Calculated properties

Calculations on Te<sub>2</sub>Se [R3m] (at 1 GPa) with rev-vdW-DF2 yield a theoretical minimum vertical band gap of 0.593 eV.